[vdW-DF2] Ta-Ru compound Ta2Ru (I4/mmm), (001) slab, 19.3 Å film (remark: doubtful: it includes the strain energy of another functional's geometry): surface energy γ = 3.03 J m⁻²
[PBEsol] strontium gold copper silicide (SrAuCuSi2) (I-4m2), (100) slab, 8.5 Å film: surface energy γ = 1.11 J m⁻²
[HSE06] platinum silver boride (Pt2AgB) (P2_1/m), (110) slab, 12.5 Å film (remark: doubtful: it includes the strain energy of another functional's geometry): surface energy γ = 1.41 J m⁻²
[PBEsol] TiCoSn (Pnma), (100) surface, 12.4 Å film: surface energy γ = 1.75 J m⁻²